1. free-standing β-Ga2O3 (100) slab (C2/m phase) with 6 cation layers, indexed on a 12.2 × 3.0 × 5.8 Å cell, 2×1 cell, bare, doped with 2 N for O and 1 O vacancy per 35 Å² cell, dopants in the middle layers: r2SCAN+rVV10 (remark: not checked against measurements) mean count of cations coordinating N 4, avg. bond length (N) 1.920 Å, average Bader charge of N -1.60 e, N–N nearest-neighbour separation 3.11 Å, shortest N–V_O distance 3.28 Å, mean bond-vector change far from the dopant atoms 0.03 Å